Computed values

When Ga2AlP3 (space group #36) (Cmc21-type order, 56% pairs of dissimilar atoms) is calculated with r²SCAN (remark: doubtful: it includes the strain energy of another functional's geometry), the energy relative to the Cmc21 order with 44% unlike pairs is 0.603 meV/atom.